Calculated properties

* low-density a-InGaZnO4 model with ρ = 5.24 g·cm⁻³, O atom (bonded to 2 In and 2 Zn; 2.87 Å from the defect) at an O vacancy holding one H (charge -1; as H on metal; the missing O was bonded to 2 In and 1 Zn; nearest metals In at 1.5 Å, In at 1.8 Å, Zn at 2.1 Å, Ga at 3.3 Å and Zn at 3.5 Å): DFT-r2SCAN (remark: such values missed their lab check; a learned potential made the glass; it may ionize in a larger cell; metals trap two of the electrons, and in HSE06 such forms are almost never as stable as charge +1) ¹⁷O quadrupolar coupling constant C_Q -1.27 MHz, quadrupolar asymmetry 0.66
* amorphous In-Ga-Zn oxide (In:Ga:Zn = 3:2:1), O atom (of a hydroxyl; neighbours In at 2.20 Å (which has 6 O), In at 2.21 Å (5 O); H at 1.002 Å; 1.0 Å from the defect) at interstitial H (charge +1; as a hydroxyl; nearest metals In at 2.4 Å, In at 2.6 Å, Ga at 3.0 Å, In at 3.1 Å and In at 3.3 Å): LAK on r²SCAN geometries (remark: such values missed their lab check; a learned potential made the glass) ¹⁷O quadrupolar coupling constant C_Q 4.77 MHz, quadrupolar asymmetry 0.77
* amorphous In-Ga oxide (In:Ga = 2:1), O atom (bonded to 1 In and 2 Ga; 3.71 Å from the defect) at interstitial H (charge +1; as a hydroxyl; nearest metals Ga at 2.4 Å, In at 2.6 Å, Ga at 2.7 Å, In at 2.7 Å and Ga at 2.8 Å): DFT-r2SCAN (remark: such values missed their lab check; a learned potential made the glass) ¹⁷O quadrupolar coupling constant C_Q 5.50 MHz, quadrupolar asymmetry 0.13
* a-Ga-Zn-O (cation ratio Ga:Zn = 1:2), O atom (bonded to 4 Zn; to 3 Zn without the defect; 3.28 Å from the defect) at interstitial H (charge +1; as a hydroxyl; nearest metals Ga at 2.5 Å, Zn at 2.5 Å, Zn at 2.8 Å, Ga at 3.0 Å and Zn at 3.3 Å): LAK on r²SCAN geometries (remark: such values missed their lab check; a learned potential made the glass; includes a lasting rearrangement of the glass) ¹⁷O quadrupolar coupling constant C_Q 2.13 MHz
* a-In-Ga-O (cation ratio In:Ga = 1:2), O atom (bonded to 2 In and 2 Ga; 2.90 Å from the defect) at interstitial H (charge -1; as H on metal; nearest metals Ga at 1.7 Å, In at 1.9 Å, Ga at 3.1 Å, Ga at 3.2 Å and In at 3.2 Å): LAK on r²SCAN geometries (remark: such values missed their lab check; a learned potential made the glass; usually not the lowest form at this charge; includes a lasting rearrangement of the glass) ¹⁷O quadrupolar coupling constant C_Q -2.75 MHz
* amorphous indium gallium zinc oxide with an atomic ratio of In:Ga:Zn = 2:3:1, O atom (bonded to 2 In and 2 Ga; to 2 In and 1 Ga without the defect; 2.81 Å from the defect) at an O vacancy with one H 2.5 Å away (charge -1; as H on metal; the missing O was bonded to 2 Ga and 1 Zn; the metals nearest to the vacant site are Ga at 1.4 Å, Zn at 1.6 Å, Ga at 2.9 Å, Ga at 3.4 Å and Zn at 3.4 Å): HSE06 on r²SCAN geometries (remark: such values missed their lab check; a learned potential made the glass; metals trap two of the electrons, and in HSE06 such forms are almost never as stable as charge +1) ¹⁷O quadrupolar coupling constant C_Q -2.44 MHz
* a-In-Zn-O (cation ratio In:Zn = 2:1), O atom (bonded to 4 In; 3.98 Å from the defect) at two interstitial H from a split H2 (charge 0; as one H on metal and a hydroxyl; the metals nearest to either H are Zn at 1.8 Å, In at 2.0 Å, Zn at 2.5 Å, In at 2.6 Å and In at 2.6 Å): DFT-r2SCAN (remark: such values missed their lab check; a learned potential made the glass) ¹⁷O quadrupolar coupling constant C_Q -2.14 MHz, quadrupolar asymmetry 0.26
* a-Ga-Zn-O (cation ratio Ga:Zn = 1:5), O atom (bonded to 4 Zn at 1.91 to 2.07 Å), pristine, quenched model 4: LAK on r²SCAN geometries (remark: such values missed their lab check; a learned potential made the glass) ¹⁷O quadrupolar coupling constant C_Q -1.94 MHz
* amorphous Ga-Zn oxide (Ga:Zn = 2:1), O atom (bonded to 2 Ga and 1 Zn at 1.84 to 1.89 Å), defect-free, quenched sample 8: LAK on r²SCAN geometries (remark: such values missed their lab check; a learned potential made the glass) ¹⁷O quadrupolar coupling constant C_Q 4.33 MHz
* a-Ga-Zn-O (cation ratio Ga:Zn = 5:1), O atom (bonded to 2 Ga and 1 Zn at 1.85 to 2.05 Å), pristine, quenched model 6: r²SCAN with semicore states (remark: such values missed their lab check; a learned potential made the glass) ¹⁷O quadrupolar coupling constant C_Q 5.11 MHz
* amorphous indium gallium zinc oxide with an atomic ratio of In:Ga:Zn = 1:4:1, O atom (bonded to 1 In and 2 Ga at 1.83 to 2.13 Å), pristine, quenched model 6: LAK on r²SCAN geometries (remark: such values missed their lab check; a learned potential made the glass) ¹⁷O quadrupolar coupling constant C_Q 4.47 MHz
* a-In-Zn-O (cation ratio In:Zn = 5:1), O atom (neighbours In at 2.08 Å (which has 5 O), In at 2.12 Å (5 O), In at 2.15 Å (6 O); 3.88 Å from the defect) at an O vacancy (charge 0; the missing O was bonded to 3 In; nearest metals In at 1.6 Å, In at 1.7 Å, In at 2.0 Å and In at 3.8 Å): HSE06 on r²SCAN geometries (remark: such values missed their lab check; a learned potential made the glass; the sign means little, as η is near 1) ¹⁷O quadrupolar coupling constant C_Q -2.78 MHz, quadrupolar asymmetry 0.91
* amorphous In-Ga oxide (In:Ga = 1:5), O atom (bonded to 3 In and 1 Ga; 2.68 Å from the defect) at interstitial H (charge -1; as H on metal; nearest metals Ga at 1.5 Å, In at 2.2 Å, Ga at 2.7 Å, Ga at 3.1 Å and Ga at 3.2 Å): HSE06 on r²SCAN geometries (remark: such values missed their lab check; a learned potential made the glass; usually not the lowest form at this charge) ¹⁷O quadrupolar coupling constant C_Q 3.07 MHz
* amorphous Ga-Zn oxide (Ga:Zn = 1:1), O atom (bonded to 2 Ga and 1 Zn; 2.78 Å from the defect) at an O vacancy (charge 0; the missing O was bonded to 2 Ga and 1 Zn; nearest metals Ga at 1.2 Å, Ga at 1.7 Å, Zn at 2.7 Å, Ga at 3.1 Å and Zn at 3.3 Å): DFT-r2SCAN (remark: such values missed their lab check; a learned potential made the glass) ¹⁷O quadrupolar coupling constant C_Q 5.20 MHz, quadrupolar asymmetry 0.75
* a-In-Ga-O (cation ratio In:Ga = 1:1), O atom (bonded to 1 In and 2 Ga; 3.90 Å from the defect) at an O vacancy holding one H (charge -1; as H on metal; the missing O was bonded to 2 In and 1 Ga; nearest metals Ga at 1.5 Å, In at 1.8 Å, In at 2.3 Å, Ga at 3.0 Å and Ga at 3.3 Å): HSE06 on r²SCAN geometries (remark: such values missed their lab check; a learned potential made the glass; it may ionize in a larger cell; metals trap two of the electrons, and in HSE06 such forms are almost never as stable as charge +1) ¹⁷O quadrupolar coupling constant C_Q 6.09 MHz
* non-crystalline Ga2O3, O atom (bonded to 4 Ga at 1.87 to 2.18 Å), pristine, quenched model 8: LAK on r²SCAN geometries (remark: such values missed their lab check; a learned potential made the glass) ¹⁷O quadrupolar coupling constant C_Q 2.80 MHz
* amorphous In-Ga-Zn oxide (In:Ga:Zn = 2:1:1), O atom (bonded to 4 In; 3.55 Å from the defect) at an O vacancy (charge +2; the missing O was bonded to 3 In and 1 Zn; nearest metals In at 2.2 Å, In at 2.4 Å, In at 2.4 Å, Zn at 2.9 Å and Ga at 3.5 Å): LAK on r²SCAN geometries (remark: such values missed their lab check; a learned potential made the glass; includes a lasting rearrangement of the glass) ¹⁷O quadrupolar coupling constant C_Q -1.91 MHz
* amorphous In-Ga-Zn oxide (In:Ga:Zn = 3:1:1), O atom (bonded to 1 In and 2 Ga at 1.82 to 2.08 Å), defect-free, quenched sample 8: r²SCAN with semicore states (remark: such values missed their lab check; a learned potential made the glass) ¹⁷O quadrupolar coupling constant C_Q 5.79 MHz
* amorphous In-Ga-Zn oxide (In:Ga:Zn = 5:1:6), O atom (bonded to 1 In and 3 Zn; 3.72 Å from the defect) at interstitial H (charge +1; as a hydroxyl; nearest metals Zn at 2.4 Å, Zn at 2.4 Å, In at 2.6 Å, Ga at 2.7 Å and In at 2.9 Å): DFT-r2SCAN (remark: such values missed their lab check; a learned potential made the glass) ¹⁷O quadrupolar coupling constant C_Q 1.36 MHz, quadrupolar asymmetry 0.72
* a-In-Zn-O (cation ratio In:Zn = 1:5), O atom (bonded to 2 In and 2 Zn; 3.00 Å from the defect) at an O vacancy holding one H (charge -1; as H on metal; the missing O was bonded to 2 In and 1 Zn; nearest metals In at 1.7 Å, Zn at 1.8 Å, In at 2.6 Å, Zn at 2.8 Å and In at 3.0 Å): DFT-r2SCAN (remark: such values missed their lab check; a learned potential made the glass; it may ionize in a larger cell; metals trap two of the electrons, and in HSE06 such forms are almost never as stable as charge +1) ¹⁷O quadrupolar coupling constant C_Q 2.22 MHz, quadrupolar asymmetry 0.73
* amorphous indium gallium zinc oxide with an atomic ratio of In:Ga:Zn = 1:3:6, O atom (bonded to 2 In and 2 Zn at 1.97 to 2.35 Å), pristine, quenched model 5: LAK on r²SCAN geometries (remark: such values missed their lab check; a learned potential made the glass) ¹⁷O quadrupolar coupling constant C_Q 3.44 MHz